{"compound": "ScCl2I···HI precursor complex on the gas-phase protolysis pathway to ScClI2 + HCl", "system": "S = 0", "method": "ωB97M-V//ωB97X-D3(BJ)", "remark": "not checked against measurements", "H_rel (298 K, separated reactants as zero) [kJ mol⁻¹]": -54.6}
{"compound": "an intermediate of the gas-phase ligand exchange TaI5 + Al(N(CH3)2)3 → Ta(N(CH3)2)I4 + Al(N(CH3)2)2I", "system": "singlet, with both the old and the new bonds", "method": "r2SCAN-D4//ωB97X-D3(BJ)", "remark": "not checked against measurements", "H_rel (298 K, separated reactants as zero) [kJ mol⁻¹]": -94.6}
{"compound": "product complex (PC) for the abstraction Al(CH3)2Cl(g) + O(g) → Al(CH2)(CH3)Cl(g) + OH(g)", "system": "spin multiplicity 3", "method": "r2SCAN-D4//ωB97X-D3(BJ)", "remark": "not checked against measurements", "H_rel (298 K, separated reactants as zero) [kJ mol⁻¹]": -264.3}
{"compound": "reactant complex of the gas-phase reaction Mo(N(CH3)2)4 + cyclo[NHSiH2NHSiH2] → Mo(cyclo[NSiH2NHSiH2])(N(CH3)2)3 + HN(CH3)2", "system": "singlet; second reactant: a molecular model of a silazane ring of two Si; surface modeled: silicon nitride", "method": "PBE0-D3(BJ)//ωB97X-D3(BJ) (ωB97X-V for some structures)", "remark": "not checked against measurements; a structure keeps a stray imaginary mode", "H_rel (298 K, separated reactants as zero) [kJ mol⁻¹]": -35.2}